MnC6N2H4Br2 (space group P21) was studied in r²SCAN+rVV10, where its highest spin moment in any atom-centred sphere equals 4.17 Bohr magnetons and its energy change from the most favourable altermagnetic order to the most favourable competing order equals -4.3 meV per magnetic atom. SrCd2Ga2 (space group I4/mmm) was studied in DFT (r2SCAN), where its reflectance dip wavelength equals 660 nm and its reflectivity at the dip wavelength equals 44 %. CaInUCl6 (space group P-31c) was studied in r²SCAN+U, where its spontaneous magnetization equals 0.12 T. Within DFT (r2SCAN), Pd7Cu3 (space group C2/m) is found to have an unscreened free-carrier plasma energy ħω_p of 5.11 eV, a lowest principal unscreened plasma frequency of 4.53 eV, a negative of the ratio of the real to the imaginary part of the permittivity at 633 nm of 0.73, a fraction of incident sunlight absorbed by an opaque specimen of 28 %, a T_vis of a 10 nm film of 25 % and a hyperbolic bandwidth of 0.00 eV. Y2TiNbGe2 (space group P-4m2) was studied in DFT (r2SCAN), where its bare plasma frequency ωpl equals 2.59 eV, its root-mean-square Fermi velocity equals 3.36 ×10⁵ m/s, its figure of merit ρ0λ equals 24.9 ×10⁻¹⁶ Ω m², its min. plasma freq. equals 0.34 eV, its ħω_p (max) equals 3.17 eV and its ρλ along the most favorable axis equals 16.8 ×10⁻¹⁶ Ω m². Ba4H4ICl3 (space group P4mm) was studied in r²SCAN+rVV10, where its calculated energy band gap equals 3.45 eV. Ba2RhPd3As4 (space group P-4m2) was studied in DFT (r2SCAN), where its ΔHf equals -0.81 eV atom⁻¹. Ce2PdIn8 (space group P4/mmm) was studied in DFT (r2SCAN), where its Ce 5d contribution to N(EF) in states per eV per Ce atom equals 0.46, its Ce 4f contribution to N(EF) in states per eV per Ce atom equals 0.89, its Pd 4d contribution to N(EF) in states per eV per Pd atom equals 0.16, its In 5s contribution to N(EF) in states per eV per In atom equals 0.066 and its In 5p contribution to N(EF) in states per eV per In atom equals 0.24. Ta3N5 (space group Cmcm) was studied in DFT (r2SCAN), where its r2SCAN band gap without spin-orbit coupling equals 1.60 eV. Within r²SCAN+rVV10, K4NpPu3S8 (space group R-3m) is found to have an energy separation between the spin-up and spin-down valence band maxima of 2.01 eV and an opposite-spin CBM relative to the overall CBM of 0.88 eV. Within DFT (r2SCAN), La2CoIr3P4 (space group P-4m2) is found to have an average Bader charge of La of 1.59 e, an average Bader charge of Co of 0.22 e, an average Bader charge of Ir of -0.67 e and an average Bader charge of P of -0.35 e. Sn5SbTe4 (space group I4/m) was studied in r²SCAN+rVV10, where its second-order elastic constant C16 equals 18.5 GPa. CaLa2Zn9 (space group R-3m) was studied in DFT (r2SCAN), where its electron occupation of the 5d subshell per lanthanum atom equals 3.1, its band center ε_5d − EF of occupied La states equals -1.85 eV, its electron occupation of the 4f subshell per lanthanum atom equals 0.2, its band center ε_4f − EF of occupied La states equals -1.14 eV, its electron occupation of the 3d subshell per zinc atom equals 10 and its band center ε_3d − EF of occupied Zn states equals -7.39 eV. Within hybrid DFT (HSE06), YCoF6 (space group C2) is found to have a maximum magnitude of the atomic-sphere moment μ(Co) of 3.23 Bohr magnetons and a maximum magnitude of the atomic-sphere moment μ(F) of 0.11 Bohr magnetons. Within DFT (r2SCAN), Ca2In3Ga (space group Pmm2) is found to have a hyperbolic bandwidth of 0.00 eV and an interband ε2 averaged over 800–2500 nm of 13. Within DFT (r2SCAN), Ca2Mg3Au2In (space group Cm) is found to have an interband contribution to ε2 at 3 eV of 8.2 and an interband contribution to ε2 at 5 eV of 3.2. Within DFT (r2SCAN), Zr2Ni2As3 (space group C2/m) is found to have a Bader volume averaged over Zr sites of 14.0 Å³, a Bader volume averaged over Ni sites of 12.8 Å³ and a Bader volume averaged over As sites of 21.1 Å³. Rb2PaBr4Cl2 (space group C2/m) was studied in r²SCAN+rVV10 shifted to the HSE06 gap, where its principal index of refraction at λ = 589 nm with vibration direction 37° from c equals 1.73, its refractive index at 589 nm in a direction 32° from the a axis equals 1.75 and its refractive index for 589 nm light polarised parallel to the b-axis equals 1.76. LaMoO4F (space group C2/m) was studied in DFT (r2SCAN), where its Mo NQCC (absolute value) equals 3.69 MHz, its highest NQR transition frequency for Mo equals 1.07 MHz, its Vzz(F) equals 1.87 ×10²¹ V/m² and its asymmetry parameter η of the F EFG tensor equals 0.91. Within hybrid DFT (HSE06), PtSe2 (space group R-3m) is found to have a calculated energy band gap of 0.79 eV. When PtSe2 (1T, P-3m1) is measured, the band gap is 0.62 eV (film, bilayer, scanning tunneling spectroscopy). Within DFT (r2SCAN), LiYMgCl6 (space group P-31c) is found to have a me* in the ab plane of 2.0 m_0 and an electron effective mass along c of 10 m_0. Within r²SCAN+rVV10, C8H10N4O4 (space group P-1) is found to have an n-type DOS effective mass of 7.1 m_0, a NC (300 K) of 4.7e+20 per cm³, a ΔE to next CB of 0.14 eV, an effective mass of holes of 12 m_0, a hole density-of-states effective mass of 16 m_0 and an effective density of states for holes at T = 300 K of 1.5e+21 per cm³. Within DFT (r2SCAN), Zr2FePtBi2 (space group I-42d) is found to have a ΔHf of -0.51 eV atom⁻¹. Within DFT (r2SCAN), ZrTi2Pd (space group P4/mmm) is found to have a ΔHf of -0.27 eV atom⁻¹. Within DFT (r2SCAN), AcAuGe (space group P63/mmc) is found to have a mean atomic volume of 25.9 Å^3/atom. Y3Rh3Ga (space group Cmcm) was studied in DFT (r2SCAN), where its shortest Rh–Ga bond length equals 2.52 Å, its closest Rh–Rh contact distance equals 2.75 Å and its shortest Y–Rh bond length equals 2.86 Å. Within r²SCAN+rVV10, CsBi4Te6 (space group C2/m) is found to have a centre of gravity of the occupied Te 5s states with respect to the top of the valence band of -10.84 eV, an electron occupation of the 5p subshell per tellurium atom of 4.4 and a centre of gravity of the occupied Te 5p states with respect to the top of the valence band of -2.33 eV. Within DFT (r2SCAN), Ti8In4CN3 (space group P-3m1) is found to have an interband ε2 averaged over 800–2500 nm of 30. Ba6Rh2PtAg (space group R3) was studied in DFT (r2SCAN), where its Bader volume averaged over Ba sites equals 35.3 Å³, its Bader volume averaged over Rh sites equals 43.5 Å³, its Bader volume averaged over Pt sites equals 44.3 Å³ and its Bader volume averaged over Ag sites equals 49.0 Å³. Cs2AmNb2O7 (space group Cmcm) was studied in DFT (r2SCAN), where its bare plasma frequency ωpl equals 0.85 eV, its root-mean-square Fermi velocity equals 1.38 ×10⁵ m/s, its figure of merit ρ0λ equals 113 ×10⁻¹⁶ Ω m², its min. plasma freq. equals 0.03 eV, its ħω_p (max) equals 1.05 eV and its ρλ along the most favorable axis equals 67.7 ×10⁻¹⁶ Ω m². CdAm6Si2S14 (space group P3) was studied in DFT (r2SCAN), where its Vzz(Cd) equals 1.02 ×10²¹ V/m² and its asymmetry parameter η of the Cd EFG tensor equals 0.00. olivine NiPO4 was studied in r²SCAN+U, where its Pugh's ratio B/G equals 1.12, its longitudinal sound velocity equals 6.00 km s⁻¹, its transverse speed of sound equals 3.83 km s⁻¹, its average speed of sound equals 4.21 km s⁻¹, its Debye characteristic temperature equals 572 K and its κph,min equals 1.6 W/m·K.